DFT results

Q: What does r2SCAN give for hexagonal SrGaGe in P6_3/mmc, #194?
A: The Ge 4p orbital occupancy per atom is 3.3 and the occupied Ge 4p band center relative to the Fermi level is -2.83 eV.

Q: What does r2SCAN give for tetragonal VRu2Be in P4/mmm, #123?
A: The V 3d orbital occupancy per atom is 3.7, the occupied V 3d band center relative to the Fermi level is -2.59 eV, the Ru 4d orbital occupancy per atom is 7.3 and the occupied Ru 4d band center relative to the Fermi level is -2.68 eV.

Task: estimate the r2SCAN+rVV10 result for monoclinic Ba2MgBr6 in P2_1/c, #14.
Answer: Ba 5p orbital occupancy per atom 6.0, centre of gravity of the occupied Ba 5p states with respect to the top of the valence band -11.26 eV, Br 4p orbital occupancy per atom 5.8 and centre of gravity of the occupied Br 4p states with respect to the top of the valence band -1.28 eV

Q: What does r2SCAN give for monoclinic Na3LiZr2Se6 in C2/m, #12?
A: The Zr 4d orbital occupancy per atom is 2.6, the Se 4p orbital occupancy per atom is 4.9 and the centre of gravity of the occupied Se 4p states with respect to the top of the valence band is -1.99 eV.

Q: What does r2SCAN give for CsHSO4 in P21/c?
A: The O 2p orbital occupancy per atom is 4.9 and the centre of gravity of the occupied O 2p states with respect to the top of the valence band is -2.68 eV.

Q: What does r2SCAN+U give for tetragonal Ba2NiF6 in I4/mmm, #139?
A: The Ba 5p orbital occupancy per atom is 5.9, the centre of gravity of the occupied Ba 5p states with respect to the top of the valence band is -9.39 eV, the Ni 3d orbital occupancy per atom is 8.2, the centre of gravity of the occupied Ni 3d states with respect to the top of the valence band is -1.57 eV, the F 2p orbital occupancy per atom is 5.8 and the centre of gravity of the occupied F 2p states with respect to the top of the valence band is -2.21 eV.

Task: estimate the r2SCAN+U result for EuPuF6 in R-3m.
Answer: Eu 5d orbital occupancy per atom 0.7, occupied Eu 5d band center relative to the Fermi level -5.70 eV, Eu 4f orbital occupancy per atom 6.5, occupied Eu 4f band center relative to the Fermi level -0.81 eV, Pu 6d orbital occupancy per atom 0.9 and occupied Pu 6d band center relative to the Fermi level -5.81 eV

Q: What does r2SCAN+U give for triclinic KVHBP2O9 in P-1, #2?
A: The K 3p orbital occupancy per atom is 6.0, the centre of gravity of the occupied K 3p states with respect to the top of the valence band is -12.55 eV, the V 3d orbital occupancy per atom is 3.0, the centre of gravity of the occupied V 3d states with respect to the top of the valence band is -2.25 eV, the H 1s orbital occupancy per atom is 0.3 and the centre of gravity of the occupied H 1s states with respect to the top of the valence band is -8.33 eV.

Task: estimate the r2SCAN result for monoclinic SrCa2Sn4 in C2/c, #15.
Answer: Sn 5s orbital occupancy per atom 1.6, occupied Sn 5s band center relative to the Fermi level -7.46 eV, Sn 5p orbital occupancy per atom 3.3 and occupied Sn 5p band center relative to the Fermi level -2.50 eV

Task: estimate the r2SCAN result for orthorhombic LaRhAl in Pnma, #62.
Answer: Al 3p orbital occupancy per atom 2.0 and occupied Al 3p band center relative to the Fermi level -2.57 eV

Q: What does r2SCAN give for orthorhombic Zn2SnSiN4 in Pmn2_1, #31?
A: The Zn 3d orbital occupancy per atom is 10, the centre of gravity of the occupied Zn 3d states with respect to the top of the valence band is -5.37 eV, the Sn 5s orbital occupancy per atom is 1.0, the centre of gravity of the occupied Sn 5s states with respect to the top of the valence band is -8.52 eV, the Sn 5p orbital occupancy per atom is 1.2 and the centre of gravity of the occupied Sn 5p states with respect to the top of the valence band is -4.22 eV.

Task: estimate the r2SCAN result for Hf2Ru5B4 in Pbam.
Answer: Hf 5d orbital occupancy per atom 2.8, occupied Hf 5d band center relative to the Fermi level -3.59 eV, Ru 4d orbital occupancy per atom 7.2, occupied Ru 4d band center relative to the Fermi level -3.61 eV, B 2p orbital occupancy per atom 2.4 and occupied B 2p band center relative to the Fermi level -4.94 eV

Task: estimate the r2SCAN result for monoclinic LaMg3Pd2 in C2/m, #12.
Answer: La 5d orbital occupancy per atom 2.2, occupied La 5d band center relative to the Fermi level -2.04 eV, La 4f orbital occupancy per atom 0.2, occupied La 4f band center relative to the Fermi level -1.94 eV, Pd 4d orbital occupancy per atom 9.5 and occupied Pd 4d band center relative to the Fermi level -3.34 eV

Q: What does r2SCAN+rVV10 give for triclinic C14H12CdN4O2S2 in P-1, #2?
A: The Cd 4d orbital occupancy per atom is 10, the centre of gravity of the occupied Cd 4d states with respect to the top of the valence band is -6.93 eV, the C 2p orbital occupancy per atom is 2.7, the centre of gravity of the occupied C 2p states with respect to the top of the valence band is -4.97 eV, the O 2p orbital occupancy per atom is 4.5 and the centre of gravity of the occupied O 2p states with respect to the top of the valence band is -4.02 eV.

Task: estimate the r2SCAN result for tetragonal LiMgAlH6 in P4_2nm, #102.
Answer: Al 3p orbital occupancy per atom 2.0, centre of gravity of the occupied Al 3p states with respect to the top of the valence band -2.95 eV, H 1s orbital occupancy per atom 1.4 and centre of gravity of the occupied H 1s states with respect to the top of the valence band -2.13 eV

Q: What does r2SCAN give for BaCu6Te6Se in P2?
A: The Ba 5p orbital occupancy per atom is 6.0, the occupied Ba 5p band center relative to the Fermi level is -14.15 eV, the Cu 3d orbital occupancy per atom is 9.8, the occupied Cu 3d band center relative to the Fermi level is -2.74 eV, the Te 5s orbital occupancy per atom is 1.8 and the occupied Te 5s band center relative to the Fermi level is -11.93 eV.

Task: estimate the r2SCAN result for rhombohedral Zr6RuIn in R-3, #148.
Answer: In 5p orbital occupancy per atom 2.5 and occupied In 5p band center relative to the Fermi level -2.27 eV

Task: estimate the r2SCAN result for tetragonal CaIrAuGa2 in P4/nmm, #129.
Answer: Ir 5d orbital occupancy per atom 8.3, occupied Ir 5d band center relative to the Fermi level -2.56 eV, Au 5d orbital occupancy per atom 9.6, occupied Au 5d band center relative to the Fermi level -5.10 eV, Ga 4s orbital occupancy per atom 1.3 and occupied Ga 4s band center relative to the Fermi level -6.86 eV

Q: What does r2SCAN give for tetragonal Sc2PtIn in P4/mmm, #123?
A: The Sc 3d orbital occupancy per atom is 1.8, the occupied Sc 3d band center relative to the Fermi level is -2.49 eV, the Pt 5d orbital occupancy per atom is 9.0, the occupied Pt 5d band center relative to the Fermi level is -3.93 eV, the In 5s orbital occupancy per atom is 1.2 and the occupied In 5s band center relative to the Fermi level is -5.98 eV.

Q: What does r2SCAN give for orthorhombic La2NiRh2Si3 in Amm2, #38?
A: The La 5d orbital occupancy per atom is 2.2, the occupied La 5d band center relative to the Fermi level is -2.68 eV, the La 4f orbital occupancy per atom is 0.2, the occupied La 4f band center relative to the Fermi level is -1.89 eV, the Ni 3d orbital occupancy per atom is 8.9 and the occupied Ni 3d band center relative to the Fermi level is -1.87 eV.

Q: What does r2SCAN+rVV10 give for cubic AlV2Te4 in Fd-3m, #227?
A: The Al 3p orbital occupancy per atom is 1.8, the V 3d orbital occupancy per atom is 3.8, the occupied V 3d band center relative to the Fermi level is -1.07 eV, the Te 5s orbital occupancy per atom is 1.7, the occupied Te 5s band center relative to the Fermi level is -11.28 eV and the Te 5p orbital occupancy per atom is 4.5.

Task: estimate the r2SCAN result for CaIrInSn in Cmc21.
Answer: Ir 5d orbital occupancy per atom 8.3, occupied Ir 5d band center relative to the Fermi level -2.39 eV, In 5s orbital occupancy per atom 1.3, occupied In 5s band center relative to the Fermi level -5.76 eV, In 5p orbital occupancy per atom 2.3 and occupied In 5p band center relative to the Fermi level -3.03 eV

Q: What does r2SCAN+U give for triclinic La4CuZnRh2O12 in P-1, #2?
A: The Zn 3d orbital occupancy per atom is 9.9, the centre of gravity of the occupied Zn 3d states with respect to the top of the valence band is -5.54 eV, the Rh 4d orbital occupancy per atom is 7.0, the centre of gravity of the occupied Rh 4d states with respect to the top of the valence band is -3.31 eV, the O 2p orbital occupancy per atom is 4.9 and the centre of gravity of the occupied O 2p states with respect to the top of the valence band is -3.17 eV.

Q: What does r2SCAN give for cubic Ti3Ni in Pm-3n, #223?
A: The Ti 3d orbital occupancy per atom is 3.0, the occupied Ti 3d band center relative to the Fermi level is -1.31 eV, the Ni 3d orbital occupancy per atom is 8.8 and the occupied Ni 3d band center relative to the Fermi level is -2.19 eV.

Q: What does r2SCAN give for Sc5MgP6 in C2/m?
A: The Sc 3d orbital occupancy per atom is 1.8, the P 3p orbital occupancy per atom is 4.2 and the occupied P 3p band center relative to the Fermi level is -2.00 eV.

Q: What does r2SCAN give for monoclinic Ba2MgPd2 in C2/m, #12?
A: The Ba 5p orbital occupancy per atom is 6.0, the occupied Ba 5p band center relative to the Fermi level is -14.02 eV, the Pd 4d orbital occupancy per atom is 9.7 and the occupied Pd 4d band center relative to the Fermi level is -2.75 eV.

Q: What does r2SCAN give for monoclinic Pd3AuSb in C2/c, #15?
A: The Sb 5p orbital occupancy per atom is 3.2 and the occupied Sb 5p band center relative to the Fermi level is -4.45 eV.

Q: What does r2SCAN give for orthorhombic La3Ni2Pt2Ge4 in Immm, #71?
A: The Pt 5d orbital occupancy per atom is 9.0, the occupied Pt 5d band center relative to the Fermi level is -3.50 eV, the Ge 4s orbital occupancy per atom is 1.4, the occupied Ge 4s band center relative to the Fermi level is -8.93 eV, the Ge 4p orbital occupancy per atom is 3.0 and the occupied Ge 4p band center relative to the Fermi level is -3.01 eV.

Q: What does r2SCAN give for Ba2Mg6In in C2/m?
A: The Ba 5p orbital occupancy per atom is 6.0, the occupied Ba 5p band center relative to the Fermi level is -14.10 eV, the In 5s orbital occupancy per atom is 1.7, the occupied In 5s band center relative to the Fermi level is -5.26 eV, the In 5p orbital occupancy per atom is 3.7 and the occupied In 5p band center relative to the Fermi level is -1.44 eV.

Q: What does r2SCAN give for Ti4InC2As in P-6m2?
A: The C 2p orbital occupancy per atom is 3.4, the occupied C 2p band center relative to the Fermi level is -3.39 eV, the As 4s orbital occupancy per atom is 1.6, the occupied As 4s band center relative to the Fermi level is -11.25 eV, the As 4p orbital occupancy per atom is 3.7 and the occupied As 4p band center relative to the Fermi level is -3.41 eV.

Q: What does r2SCAN+rVV10 give for tetragonal Cd3BeTe4 in I-42m, #121?
A: The Cd 4d orbital occupancy per atom is 10, the centre of gravity of the occupied Cd 4d states with respect to the top of the valence band is -8.36 eV, the Te 5s orbital occupancy per atom is 1.8, the centre of gravity of the occupied Te 5s states with respect to the top of the valence band is -10.89 eV, the Te 5p orbital occupancy per atom is 4.8 and the centre of gravity of the occupied Te 5p states with respect to the top of the valence band is -2.17 eV.

Q: What does r2SCAN give for monoclinic Cu2Ag2Au5 in C2/m, #12?
A: The Cu 3d orbital occupancy per atom is 9.8, the occupied Cu 3d band center relative to the Fermi level is -2.32 eV, the Ag 4d orbital occupancy per atom is 9.9, the occupied Ag 4d band center relative to the Fermi level is -4.77 eV, the Au 5d orbital occupancy per atom is 9.8 and the occupied Au 5d band center relative to the Fermi level is -4.50 eV.